Calculated properties

monoclinic PtMo3Te2Se6 (#6) by vdW-DF → DOS within ~0.4 eV of EF 0.321 states/eV per atom
rhombohedral niobium tungsten sulfide NbWS4 (#160), Sb substituting for Nb (Sb_Nb), 1 in 4 by vdW-DF-cx → DOS within ~0.4 eV of EF 0.244 states/eV per atom